1. hexagonal V2PdC in P63/mmc: r²SCAN volume per atom 11.7 A^3/atom